First-principles data

ωB97M-V//ωB97X-D3(BJ) predicts that gaseous Y(OH)2 (name: dihydroxoyttrium) has an Y 5s weight in the excess-electron MO of the relaxed anion of 71 %, an Y 4d weight in the excess-electron MO of the relaxed anion of 9 %, a fraction of the relaxed anion's excess-electron orbital outside the occupied free-atom shells of 18 % and a √⟨r²⟩ of the excess-electron orbital at the anion's equilibrium structure of 2.8 angstrom.
ωB97M-V//ωB97X-D3(BJ) gives gaseous YCl2(NCO) (name: dichloro(isocyanato)yttrium) an Y 5s weight in the excess-electron MO of the relaxed anion of 44 %, an Y 4d weight in the excess-electron MO of the relaxed anion of 34 %, a fraction of the relaxed anion's excess-electron orbital outside the occupied free-atom shells of 20 % and a √⟨r²⟩ of the excess-electron orbital at the anion's equilibrium structure of 2.1 angstrom.
ωB97M-V//ωB97X-D3(BJ) predicts that gaseous YH2 (name: yttrium dihydride) has an Y 5s weight in the excess-electron MO of the relaxed anion of 52 %, an Y 4d weight in the excess-electron MO of the relaxed anion of 20 %, a H 1s weight in the excess-electron MO of the relaxed anion of 8 %, a fraction of the relaxed anion's excess-electron orbital outside the occupied free-atom shells of 21 % and a √⟨r²⟩ of the excess-electron orbital at the anion's equilibrium structure of 2.6 angstrom.